## bare monoclinic HfO2(001) substrate, ordered monolayer of the alcohol C12H26O (R-OH → RO* + H*, R = dodecyl, H* on a surface anion), 3.79 molecules/nm², 1 per cell
rev-vdW-DF2 results
remark: this kind of calculation missed its lab check
monolayer height, measured from the uncoated surface's highest atom to the molecules' highest atom with H omitted: 10.6 Å

## α-quartz SiO2(0001) slab terminated with 9.7 fluorine atoms per nm², etch step (*O)SiF3 + FNO(g) → *ONO + SiF4(g) (FNO breaking the last Si-O back bond; once the site has reacted with 1 HF), in-plane cell area of 1.44 nm²
HSE06-D3(BJ)//r²SCAN+rVV10 results
remark: one edge is a state of the slab's back
calculated thin-slab bandgap (before the etch step, surface states included): 7.74 eV
HOMO level of the slab before the etch step (E_vac = 0): -10.19 eV
lowest unoccupied level of the slab relative to the vacuum level before reaction: -2.46 eV
calculated E_LUMO − E_HOMO of the reacted thin slab (surface states counted, any gas product removed): 5.02 eV
highest occupied orbital energy ε_HOMO of the slab relative to E_vac (post-step, any volatile product removed): -9.56 eV
vacuum-referenced energy of the slab's lowest unoccupied state after reaction and desorption of any volatile product: -4.54 eV